DFT results

Q: What does optB88-vdW//rev-vdW-DF2 give for CH3CCH3 on tetragonal WSi2(112) with Si termination (remark: the same calculation in rev-vdW-DF2 missed its lab check)?
A: The formation energy (against CH4(g) and H2(g)) is 1.81 eV.

Q: What does PBEsol give for RuAl [Pm-3m] (in tension along [110], other stresses relaxed) (remark: past the first instability in r2SCAN)?
A: The true tensile stress (at 17.5% tensile strain) is 34.2 GPa, the true tensile stress (at 20% tensile strain) is 36.1 GPa, the true tensile stress (at 22.5% tensile strain) is 37.4 GPa, the true tensile stress (at 25% tensile strain) is 38.0 GPa, the true tensile stress (at 27.5% tensile strain) is 38.1 GPa and the true tensile stress (at 30% tensile strain) is 37.8 GPa.

Task: estimate the LAK on r²SCAN geometries result for an O atom (bonded to 2 In, 1 Ga and 1 Zn; 3.83 Å from the defect) at an O vacancy holding one H (charge -1; as H on metal; the missing O was bonded to 2 In and 1 Ga; nearest metals Ga at 1.6 Å, In at 1.9 Å, In at 2.3 Å, In at 3.2 Å and Zn at 3.3 Å) in amorphous In-Ga-Zn oxide (In:Ga:Zn = 1:2:1) (remark: such values missed their lab check; a learned potential made the glass; metals trap two of the electrons, and in HSE06 such forms are almost never as stable as charge +1).
Answer: quadrupole coupling C_Q of ¹⁷O -3.44 MHz

Task: estimate the RPBE//r²SCAN+rVV10 result for the reaction MoO2Cl2 → MoCl* + O* + O* + Cl* (in which further bonds part too) on bare W(110) slab (1.13 nm² of surface per supercell) (remark: not checked against measurements; other bonds change too).
Answer: reaction energy (from the separated reactants to the adsorbed products, with the surface annealed) -3.55 eV

Q: What does r²SCAN+rVV10 give for the reaction O-H* + Ru(EtCp)2 → O-Ru(EtCp)* + EtCpH (Ru(EtCp)2 = bis(ethylcyclopentadienyl)ruthenium) at a full inhibitor layer of butanethiol (bound by BuSH + OH* → C4H9S* + H2O; 3.3 per nm²), less one molecule per cell, on amorphous HfO2 with 6.7 OH per nm² (1.19 nm² cell) (remark: one patch of a glass that a learned potential made)?
A: The Bader charge of the reacting O atom at the transition state is -1.22 e, the Bader charge of the reacting H atom at the transition state is 0.41 e, the Bader charge of the reacting Ru atom at the transition state is 0.80 e and the Bader charge of the reacting C atom at the transition state is -0.18 e.

Task: estimate the harmonic transition-state theory on r²SCAN+rVV10//rev-vdW-DF2 result for AlI2* → AlI* + I* on Mo(321) (remark: the same calculation in rev-vdW-DF2 missed its lab check on barriers; no saddle, as the path falls straight to the products).
Answer: log10 of the backward rate constant in s⁻¹ (300 °C, per site at unit coverages) -4.3

Q: What does r²SCAN give for a Zn atom (bonded to 4 O; to 5 O without the defect; 2.26 Å from the defect) at an O vacancy holding two H (charge +2; as one H on metal and a hydroxyl; the missing O was bonded to 2 In and 1 Zn; nearest metals In at 2.0 Å, In at 2.1 Å, Zn at 2.3 Å, In at 3.2 Å and Zn at 3.3 Å) in amorphous In-Ga-Zn oxide (In:Ga:Zn = 5:1:3) (remark: not checked against measurements; a learned potential made the glass; without the cell's charged background, about 0.2 eV higher per unit of positive charge; with the core hole its sign may differ)?
A: The initial-state Zn 1s binding-energy shift (relative to its element's mean in the defect-free film) is 0.39 eV and the initial-state Zn 1s binding-energy shift (relative to the same atom without the defect) is 0.57 eV.

Task: estimate the r²SCAN result for an O atom (bonded to 1 In, 1 Ga and 2 Zn; 3.78 Å from the defect) at an O vacancy holding two H (charge +2; as one H on metal and a hydroxyl; the missing O was bonded to 3 Ga; nearest metals Ga at 1.8 Å, Ga at 2.4 Å, Ga at 2.8 Å, Ga at 2.9 Å and Ga at 3.1 Å) in amorphous 1:4:1 indium-gallium-zinc oxide (remark: not checked against measurements; a learned potential made the glass; without the cell's charged background, about 0.2 eV higher per unit of positive charge; with the core hole its sign may differ).
Answer: initial-state O 1s binding-energy shift (relative to its element's mean in the defect-free film) 0.61 eV and initial-state O 1s binding-energy shift (relative to the same atom without the defect) -0.01 eV

Task: estimate the B3LYP-D4/C-PCM result for the first intermediate in the aqueous cleavage of the Si-Si bond of SiH3-SiH3 (a cluster model of silicon) by HO2⁻ (keeping its O-O bond) (3 further explicit waters, etchant at 1 mol/L, associative path; at this point: adduct).
Answer: Si-Si distance (bond to the leaving group) 2.351 Å, Si-O distance (new bond) 1.964 Å and angle between the new bond and the bond to the leaving group 94 degrees

Q: What does rev-vdW-DF2//r²SCAN+rVV10 give for the reaction OH* + pyrrole → NC4H4* + H2O on non-crystalline SiO2 with 4.1 surface OH groups per square nanometer (1.45 nm² of surface per supercell) (remark: r2SCAN+rVV10 missed its lab check on barriers; an approximate top, which may be no true saddle; one patch of a glass that a learned potential made; the slab has a lower form)?
A: The transition-state energy (relative to the separated reactants) is 0.81 eV.

Task: estimate the RPBE result for Cl_i in CaSi [Cmcm] (remark: not checked against measurements).
Answer: formation energy relative to that of Cl's most stable site (extreme Ca-rich limit, where a native defect costs no energy) 2.20 eV, formation energy relative to that of Cl's most stable site (extreme Si-rich limit, where a native defect costs no energy) 0.69 eV and formation energy relative to that of Cl's most stable site (chemical potentials midway between their two extremes) 1.09 eV

Task: estimate the DD-r²SCAN result for W_i in GaN (ground-state configuration in each charge state) (remark: not checked against measurements).
Answer: transition level above valence band (+3/+2) 1.86 eV, pressure coefficient of the transition level's height above the valence band (+3/+2) 12 meV/GPa and pressure coefficient of the transition level's depth below the conduction band (+3/+2) 26 meV/GPa

Q: What does ωB97M-V//ωB97X-D3(BJ) give for gaseous SiH3(hmds) (name: (bis(trimethylsilyl)amino)silane) (remark: not checked against measurements)?
A: The vertical ionization energy is 8.86 eV and the adiabatic ionization energy is 8.32 eV.

Task: estimate the r²SCAN with HSE06 band edges result for Hf on Ge's site in diamond-cubic Ge [Fd-3m] (in the growth that favours it most, with chemical potentials relative to the elements of -1.44 eV for Hf and 0 eV for Ge) (remark: an unsure finite-size correction; the defect may not keep this charge in a larger cell; not checked against measurements).
Answer: formation energy with Fermi level at valence band top (charge -2) 5.17 eV and formation energy with Fermi level at valence band top (charge -3) 6.31 eV

Q: What does HSE06 on r²SCAN+rVV10 geometries give for an unsupported (011) nanosheet comprising 6 cationic layers of orthorhombic Pca21-Hf0.5Zr0.5O2 (P_s along c, interleaved Hf and Zr atomic layers, nothing adsorbed) (remark: not checked against measurements; includes the effect of the field from its faces' net charge; it may have no barrier to the lower form; only metastable)?
A: The excess energy per surface area (mean of both faces, relative to the crystal) is 1.724 J/m² and the energy relative to the bulk monoclinic (P21/c) phase is 738.7 meV per cation.

Task: estimate the PBEsol ΔSCF on HSE06 geometries result for a Si atom (bonded to 1 O at 1.65 Å and 3 Si at 2.32 to 2.39 Å; 1.7 Å from the defect's centre; 1.2 Å into the Si from the interface) at an O vacancy with added H (charge 0; spin moment 1 μB; 1.1 Å into the Si from the interface) in a stack of Si(001)–SiO2 interface model 2 (remark: atoms' shifts narrowly missed their lab check; one small model of the interface; the passivant doesn't stay bonded at the defect; the frozen core made Si's shifts 12% too large in test molecules).
Answer: initial-state part of the Si 2p shift (relative to the same atom without the defect) -0.44 eV and final-state (screening) part of the Si 2p shift (relative to the same atom without the defect) -0.30 eV

Q: What does r²SCAN give for interfacial Zr in the Mo(110)/Al2O3(0001) coincidence interface (alpha polymorph of Al2O3, Al-terminated) (most stable interstitial configuration, interfacial area of 0.77 nm² per solute, 11:4 surface-cell matching, rotated 7.1°, strains of 2.4% and -3.9% applied to Al2O3) (remark: not checked against measurements; an idealized interface, with no sites tried inside the Al2O3; the cell's two interfaces act on each other across the thin layer)?
A: The segregation energy from a substitutional site in bulk Mo (negative if bound) is -1.08 eV.

Task: estimate the r²SCAN result for Ge at the fcc Cu Σ5 (310)[001] symmetric tilt GB (area per solute atom of 0.81 nm²) (remark: not checked against measurements).
Answer: free-surface segregation energy from a substitutional site in bulk Cu (negative if bound) (solute left where the cleavage finds it) -0.95 eV

Q: What does HSE06 give for wurtzite AlN alloyed with Zn and Ta at 16.7% and 8.33% of the cation sites, respectively (σ = 0, single SQS configuration, Al36Zn8Ta4N48) (remark: the same calculation in r2SCAN+rVV10 missed its lab check)?
A: The optical permittivity perpendicular to c is 4.64 and the optical permittivity along c is 4.88.

Q: What does ωB97M-V//ωB97X-D3(BJ) give for Br⁺ fragment ion production via e⁻ + COBr → CO + Br⁺ + 2e⁻ in the gas phase (remark: not checked against measurements)?
A: The thermochemical threshold energy at 0 K is 11.56 eV.

Q: What does r²SCAN+rVV10//rev-vdW-DF2 give for SiICH2CHCH2 on the Ni/Si-terminated NiSi(010) surface (b < a < c setting) (remark: the same calculation in rev-vdW-DF2 missed its lab check)?
A: The formation energy (against CH4(g), SiH4(g), HI(g) and H2(g)) is -0.40 eV.

Q: What does optB88-vdW//rev-vdW-DF2 give for the (001) facet of NbAl3 [I4/mmm] (outer planes as cut: Al2/AlNb/Al2/AlNb at depths of 0.0/2.2/4.3/6.5 Å, axes: 3.8 × 3.8 × 8.6 Å) (remark: not checked against measurements)?
A: The work function is 4.4 eV.

Task: estimate the ωB97X-D3(BJ) result for gaseous ZnCl(StBu) (name: (tert-butanethiolato)chlorozinc).
Answer: Hirshfeld charge on the Zn atom 0.48 e, Hirshfeld charge on the Cl atom -0.31 e and Hirshfeld charge on the tert-butanethiolato ligand -0.17 e

Q: What does LAK on r²SCAN geometries give for a Ga atom (bonded to 4 O; 3.09 Å from the defect) at interstitial H (charge -1; as a hydroxyl; nearest metals Ga at 2.3 Å, Ga at 2.4 Å, Ga at 3.0 Å, Ga at 3.0 Å and Ga at 3.1 Å) in InGaZnO4 (amorphous, low density, 5.53 g/cm³) (remark: such values missed their lab check; a learned potential made the glass; metals trap two of the electrons, and in HSE06 such forms are almost never as stable as charge +1; includes a lasting rearrangement of the glass)?
A: The quadrupole coupling C_Q of ⁷¹Ga is 17.0 MHz.

Q: What does r²SCAN give for amorphous Si3N4 with one added Ir atom (lowest-energy site per supercell, averaged over supercells) (remark: not checked against measurements; a learned potential made the glass; the guest binds to a flaw of the glass in some cells)?
A: The transition level above valence band (+2/+1) is 0.17 eV and the transition level above valence band (+1/-1) is 1.17 eV.

Q: What does r²SCAN-D4//ωB97X-D3(BJ) give for the product complex of the gas-phase ligand exchange ZnCl2 + Zn(C2H5)2 → Zn(C2H5)Cl + Zn(C2H5)Cl (singlet spin state) (remark: not checked against measurements)?
A: The enthalpy at 298 K relative to the separated reactants is -123.0 kJ/mol.

Q: What does PBEsol give for the band of the antisymmetric Ge-H stretch of GeH2 bonded to Ge (one mode per cell) at the reacting site after the step Ge2H6(g) → Ge2H5* + H* (at neighbouring atoms of two dimers in one row (bare Si and bare Si)) on clean Si(001)-2×1 (2.4 nm² cell) (remark: the product may have lower forms)?
A: The harmonic wavenumber is 2108 cm-1.

Task: estimate the ωB97X-D3(BJ) result for the gas-phase ligand-exchange TS for MoO2Cl2 + AlH(CH3)2 → MoH(O)2Cl + Al(CH3)2Cl (singlet reaction channel).
Answer: magnitude of the imaginary frequency 65 cm-1, O-Al distance (additional bond between the two reactants) 1.78 Å, O-Al Mayer bond order (additional bond between the two reactants) 0.80 and total Hirshfeld charge on the first reactant's atoms -0.29 e

Q: What does PBEsol give for Al_6 supported on single-layer h-BN (lowest-energy structure found, unreacted with the surface) (remark: the same calculation in r2SCAN+rVV10 missed its lab check)?
A: The binding energy per atom against isolated adatoms (positive if bound) is 1.89 eV, the energy to detach one atom as an isolated adatom is 3.06 eV, the energy per atom relative to the bulk metal is 1.56 eV, the binding energy per atom against free atoms (positive if bound) is 2.25 eV, the energy to split into adsorbed clusters of 4 and 2 atoms is 3.91 eV and the energy to split into adsorbed clusters of 3 and 3 atoms is 4.08 eV.

Task: estimate the r²SCAN result for an O atom (bonded to 2 In, 1 Ga and 1 Zn; 3.17 Å from the defect) at an O vacancy holding one H (charge +1; as H on metal; the missing O was bonded to 2 In and 2 Zn; nearest metals In at 1.9 Å, Zn at 2.5 Å, In at 2.6 Å, Zn at 3.0 Å and Zn at 3.4 Å) in amorphous In-Ga-Zn oxide (In:Ga:Zn = 1:1:2) (remark: such values missed their lab check; a learned potential made the glass).
Answer: quadrupole coupling C_Q of ¹⁷O 4.07 MHz and field-gradient asymmetry η 0.14

Q: What does r²SCAN+rVV10 give for the reaction Si-O + HCl → Si-Cl + H-O of one molecule with one Si-O bond in methylated silica glass (SiCOH) with equal numbers of methyl groups and Si atoms (simulation cell Si22C22O33H66) (at one 1.64 Å bond picked for a low transition state, with the attacked Si bonded to O at 1.61, O at 1.64, O at 1.64 and C at 1.84 Å, and the leaving O to 2 Si at an angle of 127° to the bond) (remark: this method missed its lab check on reaction energies; the glass is a bond-switching model)?
A: The free energy of reaction (each gas at 1 bar, 25 °C) is 0.66 eV, the free energy of reaction (each gas at 1 bar, 400 °C) is 1.20 eV and the free energy of reaction (each gas at 1 bar, 900 °C) is 1.88 eV.

Task: estimate the ωB97M-V//ωB97X-D3(BJ) result for the gas-phase dissociation MoO2(OH)2⁺ → MoO2(OH) + OH⁺ (remark: not checked against measurements).
Answer: dissociation energy at 0 K 6.67 eV